- clean (110) facet of W, reaction Hf(NMe2)4 → C8H23HfN4* + H* (by C-H scission; Hf(NMe2)4 = tetrakis(dimethylamido)hafnium) at a full inhibitor layer of dichlorodimethylsilane (bound by SiMe2Cl2 → SiC2H6* + 2 Cl*; 2.0 per nm²), 1.48 nm² cell: r2SCAN+rVV10 (remark: the inhibitors move aside, over an unknown barrier) reacting C–H bond distance at the saddle point 1.65 angstrom, reacting H–W bond distance at the saddle point 1.83 angstrom, reacting C–W bond distance at the saddle point 2.70 angstrom
- clean (0001) facet of Ru, reaction Ru(EtCp)2 → C14H17Ru* + H* (by C-H scission; Ru(EtCp)2 = bis(ethylcyclopentadienyl)ruthenium) at a full inhibitor layer of acetone (bound by acetone → C3H5O* + ½ H2; 4.4 per nm²), 1.57 nm² cell: r2SCAN+rVV10 (remark: a spectator ligand has slipped on or left its metal; an unconfirmed saddle; the inhibitors move aside, over an unknown barrier) reacting C–H bond distance at the saddle point 1.45 angstrom, reacting H–Ru bond distance at the saddle point 1.73 angstrom, reacting C–Ru bond distance at the saddle point 2.16 angstrom